Zr12Ag2ZnGa in Fm-3, cubic / DFT (PBEsol) / cell volume per atom 20 A^3/atom
MoGaO3 in C2/c / hybrid DFT (HSE06) (remark: not the ground state) / cell volume per atom 13 A^3/atom
YLu3S4Te2 in C2, monoclinic / DFT (PBEsol) (remark: doubtful: it relaxed to a cell whose proportions differ from the given one's by over 8%) / cell volume per atom 28 A^3/atom
Pd5SnAs2 in Immm, orthorhombic / hybrid DFT (HSE06) / cell volume per atom 17 A^3/atom